DFT results

We ran DFT (r2SCAN) on Rb2SnO2 [P212121] (remark: without LO-TO splitting) and found that its ω_max(Γ) is 620 cm-1.
We ran r2SCAN+U on InCrSbO6 [P42nm] and found that its average volume per atom is 11 A^3/atom.
We ran DFT (r2SCAN) on triclinic CdLiBO3 [P-1] (at 300 K) and found that its a-axis κ_ph within one 100 nm crystallite is 3.3 W/m-K, its intragrain lattice thermal conductivity along b for a grain size of 100 nm is 3.9 W/m-K and its κ_L ∥ c (within one 100 nm grain) is 2.9 W/m-K.
When orthorhombic GaNaCl4 [P2_12_12_1] is calculated with r2SCAN+rVV10, the Ga–Cl nearest-neighbor distance is 2.18 angstrom and the Na–Cl nearest-neighbor distance is 2.77 angstrom.
We ran DFT (r2SCAN) on rhombohedral Mg2CaTeO6 [R3] (at 300 K) and found that its lattice heat conductivity is 6.9 W/m-K, its k_L (no isotope scattering) is 6.9 W/m-K, its κ_lat (grain size 100 nm) is 4.5 W/m-K, its lattice thermal diffusivity (D_lat) is 2.6 mm²/s, its isochoric heat capacity Cv is 2.64 MJ/(m³ K) and its anharmonic phonon linewidth as a percentage of phonon frequency (weighted by heat capacity) is 1.8.
When rhombohedral ErTlSe2 [R-3m] is calculated with r2SCAN+rVV10 and r2SCAN, the mean longitudinal optical phonon energy is 20 meV.
We ran DFT (r2SCAN) on trigonal Ga3Sr3Ge2SbO14 [P321] (at 600 K) and found that its wavenumber below which vibrational modes carry 50% of the heat current is 60 cm-1 and its wavenumber below which vibrational modes carry 90% of the heat current is 319 cm-1.
We ran r2SCAN + SOC on electrons in AgI [F-43m] and found that its 300 K Seebeck coefficient when doped to 1e+18 carriers per cubic centimeter is -288 μV/K, its 300 K Seebeck coefficient when doped to 1e+19 carriers per cubic centimeter is -117 μV/K and its 300 K Seebeck coefficient when doped to 1e+20 carriers per cubic centimeter is -32 μV/K.
We ran r2SCAN+rVV10 on monoclinic Hf2TeS6 [C2/m] (at 300 K) and found that its lattice heat conductivity is 4.1 W/m-K, its k_L (no isotope scattering) is 4.1 W/m-K, its κ_lat (grain size 100 nm) is 2.6 W/m-K, its lattice thermal diffusivity (D_lat) is 2.5 mm²/s, its isochoric heat capacity Cv is 1.60 MJ/(m³ K) and its anharmonic phonon linewidth as a percentage of phonon frequency (weighted by heat capacity) is 5.5.
When CaCrF4 [I4/mcm] is calculated with r2SCAN+U, the F_vib including zero-point energy at 50 K is 49 meV/atom, the F_vib including zero-point energy at 100 K is 48 meV/atom, the F_vib including zero-point energy at 200 K is 36 meV/atom, the F_vib including zero-point energy at 298 K is 16 meV/atom, the F_vib including zero-point energy at 600 K is -86 meV/atom and the F_vib including zero-point energy at 1000 K is -279 meV/atom.
When holes in monoclinic CoP2 [P2_1/c] is calculated with r2SCAN + SOC (remark: The undoped crystal's own electrons and holes change the coefficient by 10 μV/K or more up to 10¹⁹ per cm³ at 600 K and up to 10²⁰ at 900 K, and the second set's often at heavier doping and lower temperature too. Those values hang on the gap, and on giving electrons and holes the same relaxation time. r2SCAN usually makes a gap too narrow. HSE06 gives these bands a gap of 0.77 eV), the 600 K Seebeck coefficient when doped to 1e+18 carriers per cubic centimeter is 293 μV/K, the 600 K Seebeck coefficient when doped to 1e+19 carriers per cubic centimeter is 421 μV/K, the 600 K Seebeck coefficient when doped to 1e+20 carriers per cubic centimeter is 255 μV/K and the 600 K Seebeck coefficient when doped to 1e+21 carriers per cubic centimeter is 122 μV/K.
When MgHgSe2 [Pmn21] (at 300 K) is calculated with r2SCAN+rVV10, the wavenumber below which vibrational modes carry 50% of the heat current is 52 cm-1 and the wavenumber below which vibrational modes carry 90% of the heat current is 98 cm-1.
When BaCaZnTe3 [Cmcm] is calculated with HSE06 + SOC, the 900 K thermoelectric power (TEP) without doping is -346 μV/K.
We ran DFT (r2SCAN) on trigonal Bi2Ca4O9 [P-3c1] (at 600 K) and found that its phonon frequency at 50% of cumulative κ_lat (grain size 100 nm) is 55 cm-1 and its phonon frequency at 90% of cumulative κ_lat (grain size 100 nm) is 190 cm-1.
We ran HSE06 + SOC on electrons in hexagonal Ba3RhC3N3 [P6_3/m] and found that its 600 K Seebeck coefficient when doped to 1e+18 carriers per cubic centimeter is -552 μV/K, its 600 K Seebeck coefficient when doped to 1e+19 carriers per cubic centimeter is -355 μV/K, its 600 K Seebeck coefficient when doped to 1e+20 carriers per cubic centimeter is -170 μV/K and its 600 K Seebeck coefficient when doped to 1e+21 carriers per cubic centimeter is -45 μV/K.
We ran DFT (r2SCAN) on rock-salt CaS [Fm-3m] (at 300 K) and found that its median mean free path of heat-carrying phonons is 43 nm, its κ-weighted median phonon speed is 3.5 km s⁻¹ and its median phonon lifetime (heat-carrying modes) is 11 ps.